Simulation summary

We ran RPBE//rev-vdW-DF2 on HCl on CoSi<sub>2</sub>(111) with Si termination and an N precoverage of 5.4 per nm² (A = 1.12 nm²) (remark: the same calculation in rev-vdW-DF2 missed its lab check on clean surfaces; the surface itself rearranges; the layer rearranges into a lower form than its reference; an adsorbed state may be short-lived; only a state on top of the layer, and a chemisorbed one may have been missed; may include a further rebuilding of the surface; the layer is metastable) and found that its ΔE<sub>ads</sub> (negative for stable adsorption) is 0.01 eV.

When MoCl<sub>5</sub> adsorbed on the N(CH<sub>3</sub>)<sub>2</sub>-precovered Si-terminated Mo<sub>3</sub>Si(110) surface (3.0 N(CH<sub>3</sub>)<sub>2</sub>/nm²) (A = 1.35 nm²) is calculated with RPBE//rev-vdW-DF2 (remark: the same calculation in rev-vdW-DF2 missed its lab check on clean surfaces; the layer rearranges into a higher form than its reference, and a lower one may exist), the ΔE<sub>ads</sub> (negative for stable adsorption) is -0.58 eV.

When Ir(CH<sub>2</sub>CHCH<sub>2</sub>)(CO)<sub>3</sub> on CO-precovered Ir(211) (7.7 CO/nm²) (A = 1.82 nm²) is calculated with RPBE//rev-vdW-DF2 (remark: the same calculation in rev-vdW-DF2 missed its lab check on clean surfaces; an adsorbed state may be short-lived; it may split as it lands), the ΔE<sub>ads</sub> (negative for stable adsorption) is 1.08 eV and the coverage-induced change in adsorption energy from the clean surface (positive if weaker) is 2.80 eV.

When IrCl3 adsorbed on Si-terminated IrSi(011) (axes b < a < c) precovered with 7.6 Si per nm² (1.57 nm² cell) is calculated with RPBE//rev-vdW-DF2 (remark: the same calculation in rev-vdW-DF2 missed its lab check on clean surfaces; an adsorbed state may be short-lived; it may split as it lands), the ΔE<sub>ads</sub> (negative for stable adsorption) is -4.84 eV.

When N2H4 adsorbed on Ru(10-15) precovered with 1.8 acac per nm² (1.69 nm² cell, acac: acetylacetonate) is calculated with r2SCAN+rVV10//rev-vdW-DF2 (remark: the same calculation in rev-vdW-DF2 missed its lab check on clean surfaces), the ΔE<sub>ads</sub> (negative for stable adsorption) is -2.81 eV.

When SiH<sub>3</sub>Cl adsorbed on the CH<sub>3</sub>-precovered Si-terminated TaSi<sub>2</sub>(10-12) surface (7.9 CH<sub>3</sub>/nm²) (A = 1.53 nm²) is calculated with r2SCAN+rVV10//rev-vdW-DF2 (remark: the same calculation in rev-vdW-DF2 missed its lab check on clean surfaces; the surface itself rearranges; an adsorbed state may be short-lived; it may split as it lands; the layer has a lower arrangement that the search missed), the ΔE<sub>ads</sub> (negative for stable adsorption) is -0.50 eV and the coverage-induced change in adsorption energy from the clean surface (positive if weaker) is 0.54 eV.

We ran ωB97M-V//r2SCAN+rVV10 on Ti(OiPr)4 adsorbed on bare MgO(100) (coverage 0.57 × 10¹⁴ cm⁻², molecular state) (remark: not checked against measurements) and found that its binding energy to the surface (negative if bound) is -2.60 eV.

When an adsorbed Cl atom on Si-terminated tetragonal MoSi<sub>2</sub>(112) in the presence of preadsorbed I (5.6 atoms nm⁻²) (A = 1.24 nm²) is calculated with rev-vdW-DF2 (remark: this method missed its lab check on clean surfaces; the surface itself rearranges; the search may have missed a lower arrangement of the layer), the ΔE<sub>ads</sub> (negative for stable adsorption) is -3.01 eV and the coverage-induced change in adsorption energy from the clean surface (positive if weaker) is 0.77 eV.

We ran RPBE//rev-vdW-DF2 on HI on NiSi<sub>2</sub>(111) with Si termination and an I precoverage of 6.9 per nm² (A = 1.15 nm²) (remark: the same calculation in rev-vdW-DF2 missed its lab check on clean surfaces; an adsorbed state may be short-lived) and found that its ΔE<sub>ads</sub> (negative for stable adsorption) is 0.20 eV.

We ran r2SCAN+rVV10 on SiMe3Cl adsorbed on bare monoclinic ZrO2(001) (coverage 0.93 × 10¹⁴ cm⁻², molecular state) (remark: not checked against measurements; the surface is metastable, as it has a lower form; at best metastable, as a reacted form is lower in r2SCAN+rVV10; a bond of the surface opens) and found that its binding energy to the surface (negative if bound) is -1.30 eV.

We ran r2SCAN+rVV10//rev-vdW-DF2 on Al(dmap)(CH3)2 adsorbed on Al/Cu-terminated η2-CuAl(001) (axes b < c < a) (dmap: 1-dimethylamino-2-propoxide) (remark: the same calculation in rev-vdW-DF2 missed its lab check) and found that its ΔE<sub>ads</sub> (negative for stable adsorption) is -2.15 eV and its formation energy E<sub>f</sub> with respect to solid aluminum and gaseous CH<sub>4</sub>, H<sub>2</sub>O, NH<sub>3</sub> and H<sub>2</sub> is 2.63 eV.

We ran HSE06-D3//r2SCAN+rVV10 on SiH<sub>3</sub>(NiPr<sub>2</sub>) adsorbate on a bare m-HfO<sub>2</sub>(001) slab (coverage 0.95 × 10¹⁴ cm⁻², molecular state) (remark: not checked against measurements; the surface is metastable, as it has a lower form; at best metastable, as a reacted form is lower in r2SCAN+rVV10; a bond of the surface opens) and found that its binding energy to the surface (negative if bound) is -2.55 eV.

When TaF<sub>5</sub> adsorbed on TiN(111) with a full monolayer of NH at the next N lattice sites (coverage 1.08 × 10¹⁴ cm⁻², molecular state) is calculated with rev-vdW-DF2 (remark: not checked against measurements; an idealized termination; counts from the monomer, though the vapour can be largely dimers), the binding energy to the surface (negative if bound) is -1.09 eV.

When (CH3)2NNH2 adsorbed on Mo(110) precovered with 2.3 (EtCp) per nm² (1.75 nm² cell) is calculated with RPBE//rev-vdW-DF2 (remark: the same calculation in rev-vdW-DF2 missed its lab check on clean surfaces), the ΔE<sub>ads</sub> (negative for stable adsorption) is 0.52 eV.

When MgCp2 adsorbed on bare In0.5Ga0.5As(110) (coverage 0.69 × 10¹⁴ cm⁻², molecular state) is calculated with r2SCAN+rVV10 (remark: this method missed its lab check; partly dissociated, with a bond stretched by over 18%; the alloy is an ordered stand-in), the binding energy to the surface (negative if bound) is -1.03 eV.

We ran RPBE-D3//r2SCAN+rVV10 on Mo(CO)6 adsorbed on Si(111), with one Cl on each top Si atom (coverage 0.87 per nm², intact) (remark: not checked against measurements) and found that its binding energy to the surface (negative if bound) is -0.31 eV.

When MoF<sub>6</sub> on GaN(0001) where each top Ga atom carries either NH<sub>2</sub> (three in four) or NH<sub>3</sub> (one in four) (coverage 0.95 × 10¹⁴ cm⁻², molecular state) is calculated with RPBE-D3//r2SCAN+rVV10 (remark: not checked against measurements; the gap nearly closes, so it's sensitive to the cell and method; the slab has an unscreened polarization field), the binding energy to the surface (negative if bound) is -0.51 eV.

We ran optB88-vdW//rev-vdW-DF2 on Rh(Me-amd)(CO)2 adsorbed on Rh(111) precovered with 10.2 Si per nm² (1.57 nm² cell, Me-amd: N,N'-dimethylacetamidinate) (remark: the same calculation in rev-vdW-DF2 missed its lab check on clean surfaces; the surface itself rearranges) and found that its ΔE<sub>ads</sub> (negative for stable adsorption) is -3.47 eV.

We ran RPBE//rev-vdW-DF2 on H2 adsorbed on Al-terminated γ-TiAl(110) precovered with 13.9 N per nm² (1.37 nm² cell) (remark: the same calculation in rev-vdW-DF2 missed its lab check on clean surfaces; the surface itself rearranges; the layer rearranges into a lower form than its reference; an adsorbed state may be short-lived; the layer has a lower arrangement that the search missed; may include a further rebuilding of the surface) and found that its ΔE<sub>ads</sub> (negative for stable adsorption) is -0.04 eV and its coverage-induced change in adsorption energy from the clean surface (positive if weaker) is -0.04 eV.

We ran r2SCAN+rVV10 on NH<sub>2</sub> adsorbate on the clean (0001) surface of rhenium (coverage 0.95 × 10¹⁴ cm⁻², molecular state) (remark: this method missed its lab check) and found that its binding energy to the surface (negative if bound) is -3.34 eV.

When N<sub>2</sub>* on Al/Ru-terminated RuAl(110) is calculated with RPBE//rev-vdW-DF2 (remark: the same calculation in rev-vdW-DF2 missed its lab check), the ΔE<sub>ads</sub> (negative for stable adsorption) is -0.52 eV and the formation energy (reference species: NH<sub>3</sub>(g), H<sub>2</sub>(g)) is 1.09 eV.

When adsorbed N<sub>2</sub>H<sub>4</sub> on an unsupported WS<sub>2</sub> monolayer (coverage 0.72 × 10¹⁴ cm⁻², molecular state) is calculated with HSE06-D3//r2SCAN+rVV10 (remark: not checked against measurements), the binding energy to the surface (negative if bound) is -0.32 eV.

When Ti(N(CH3)2)2Cl2 adsorbed on Si-terminated C49-TiSi2(021) (axes a < c < b) is calculated with RPBE//rev-vdW-DF2 (remark: the same calculation in rev-vdW-DF2 missed its lab check; some starts fell apart, so it may be short-lived), the ΔE<sub>ads</sub> (negative for stable adsorption) is 0.32 eV and the formation energy E<sub>f</sub> with respect to solid titanium and gaseous CH<sub>4</sub>, NH<sub>3</sub>, HCl and H<sub>2</sub> is 1.36 eV.

When CH<sub>3</sub> on NbSi<sub>2</sub>(10-12) with Si termination and an Br precoverage of 6.5 per nm² (A = 1.53 nm²) is calculated with optB88-vdW//rev-vdW-DF2 (remark: the same calculation in rev-vdW-DF2 missed its lab check on clean surfaces; the surface itself rearranges), the ΔE<sub>ads</sub> (negative for stable adsorption) is -2.09 eV and the coverage-induced change in adsorption energy from the clean surface (positive if weaker) is 0.40 eV.

When MeOH adsorbed on chlorinated α-Al2O3(0001), with 5.1 terminal Cl and 5.1 bridging OH per nm² (coverage 0.73 × 10¹⁴ cm⁻², molecular state) is calculated with rev-vdW-DF2//r2SCAN+rVV10 (remark: not checked against measurements), the binding energy to the surface (negative if bound) is -0.91 eV.

We ran HSE06-D3//r2SCAN+rVV10 on C<sub>2</sub>H<sub>4</sub> over fluorinated rutile SnO<sub>2</sub>(110) bearing F at 4.7 nm⁻² in terminal and 4.7 nm⁻² in bridging sites (coverage 0.78 × 10¹⁴ cm⁻², molecular state) (remark: not checked against measurements; depends on the slab's thickness) and found that its binding energy to the surface (negative if bound) is -0.39 eV.

When SiBr<sub>2</sub>I<sub>2</sub> on the Si-terminated ZrSi<sub>2</sub>(021) surface (axes c < a < b) is calculated with rev-vdW-DF2 (remark: this method missed its lab check; some starts fell apart, so it may be short-lived), the ΔE<sub>ads</sub> (negative for stable adsorption) is -0.87 eV and the E<sub>f</sub> (vs. HBr(g), SiH<sub>4</sub>(g), HI(g), H<sub>2</sub>(g)) is -3.69 eV.

When SiCl<sub>4</sub>_ad on the NiSi(111) facet terminated by both Ni and Si and already bearing CH<sub>2</sub>CHCH<sub>2</sub> at a surface density of 1.7 nm⁻² (A = 1.16 nm²) is calculated with optB88-vdW//rev-vdW-DF2 (remark: the same calculation in rev-vdW-DF2 missed its lab check on clean surfaces), the ΔE<sub>ads</sub> (negative for stable adsorption) is -0.60 eV and the coverage-induced change in adsorption energy from the clean surface (positive if weaker) is -0.08 eV.

We ran rev-vdW-DF2//r2SCAN+rVV10 on trisilylamine adsorbed on hydroxylated hexagonal La2O3(0001), with 10.0 OH per nm² (coverage 0.83 × 10¹⁴ cm⁻², molecular state) (remark: not checked against measurements; one of several forms of this termination; the surface is metastable, as it has a lower form; a bond of the surface opens) and found that its binding energy to the surface (negative if bound) is -0.92 eV.

When CH<sub>4</sub> on zinc-blende ZnS(110) with one H<sub>2</sub>S per top Zn, two thirds molecular and one third as SH + H (coverage 0.82 × 10¹⁴ cm⁻², molecular state) is calculated with rev-vdW-DF2//r2SCAN+rVV10 (remark: not checked against measurements), the binding energy to the surface (negative if bound) is -0.15 eV.

When CH4 adsorbed on Si-terminated MnP-type RhSi(011) (axes b < a < c) precovered with 8.8 CH3 per nm² (A = 1.58 nm²) is calculated with r2SCAN+rVV10//rev-vdW-DF2 (remark: the same calculation in rev-vdW-DF2 missed its lab check on clean surfaces; the layer rearranges into a lower form than its reference; the search may have missed a lower arrangement of the layer), the ΔE<sub>ads</sub> (negative for stable adsorption) is -0.14 eV and the coverage-induced change in adsorption energy from the clean surface (positive if weaker) is 0.04 eV.

When PH<sub>3</sub> adsorbed at the bare (110) facet of RuO<sub>2</sub> (coverage 0.85 × 10¹⁴ cm⁻², molecular state) is calculated with rev-vdW-DF2 (remark: the same calculation in r2SCAN+rVV10 missed its lab check; at best metastable, as a reacted form is lower in r2SCAN+rVV10), the binding energy to the surface (negative if bound) is -1.59 eV.